Simulation summary

Compound	Space group	System	Theory	Remark	Principal ²⁹Si hyperfine value (smallest in size) [MHz]	Principal ²⁹Si hyperfine value (middle in size) [MHz]	Principal ²⁹Si hyperfine value (largest in size) [MHz]
diamond cubic Si	Fd-3m	Al on Si's site next to Pt on Si's site, charge 0, spin 1/2, about C1 symmetry, nucleus: Si with 4 Si at 2.35 to 2.36 Å, 3.77 Å from the atom with the most spin	HSE06	the isotropic part lacks core polarization	-15.0	-15.6	-28.0